{"compound": "Ti₂TaMoNb₂C₆", "space_group": "C2", "method": "PET-MAD-S 1.6 (machine-learned potential)", "lowest optical-branch frequency at the BZ center (negative for an imaginary mode) [cm^-1]": 88.85}
{"compound": "Cs₂TlInI₄", "space_group": "P2/m", "method": "PET-OMat-S (machine-learned potential)", "lowest optical-branch frequency at the BZ center (negative for an imaginary mode) [cm^-1]": 16.22}
{"compound": "V₃IrGeSi₃", "space_group": "R3", "method": "DFT (r2SCAN)", "ρ_calc [g/cm^3]": 7.793, "⟨d_NN⟩ [Å]": 2.429, "unit-cell parameter a [Å]": 6.643, "c [Å]": 8.396, "average of the 13 shortest interatomic distances from the V site [Å]": 2.710}
{"compound": "Co4Ga3Ge", "space_group": "P4/mmm", "system": "+0.5% uniaxial strain along [110]", "method": "DFT (PBEsol)", "near-Fermi-level density of states (DOS, window half-width ≈ 0.2 eV) [states/eV per atom]": 0.547, "spin polarization near the Fermi level [%]": 35.21, "maximum local spin moment [μB]": 0.578, "strain energy E_s [meV/atom]": 0.122, "uniaxial stress (tension positive) [GPa]": 0.911}
{"compound": "SrAu₂Cd", "space_group": "R3̄m", "method": "DFT (r2SCAN)", "cell volume per atom [Å³ per atom]": 25.0}
{"compound": "Te2Se", "space_group": "R3m", "system": "at 1.5 GPa", "method": "HSE06+D3(BJ)", "cell volume per atom [Å³ per atom]": 27.2}
{"compound": "ordered Sn₀.₄Ge₀.₂Si₀.₄", "space_group": "R3̄m", "system": "+1.6% (0001) biaxial strain", "method": "DFT-LDA", "cell volume per atom [Å³ per atom]": 26.2}
{"compound": "BaScLiSSe₂", "space_group": "Cmcm", "system": "+1% (100) biaxial strain", "method": "PET-MAD-S 1.6 (machine-learned potential)", "strain energy E_s [meV/atom]": 1.478, "average of the two in-plane principal stresses (tension taken as positive) [GPa]": 1.015}
{"compound": "Mg₂ZrCu", "space_group": "I4/mmm", "method": "hybrid DFT (HSE06)", "enthalpy of formation [eV per atom]": -0.07}
{"compound": "Na₃AuO", "space_group": "Pm3̄m", "system": "+1% (001) biaxial strain", "method": "hybrid DFT (HSE06)", "calculated E_g^dir [eV]": 1.770}
{"compound": "Al2BP3", "space_group": "P3m1", "system": "+3% uniaxial strain along [0001]", "method": "rSCAN", "cell volume per atom [Å³ per atom]": 17.9}
{"compound": "CsK₂AsO₄", "space_group": "I4̄2m", "method": "AM05", "calculated band gap [eV]": 3.74}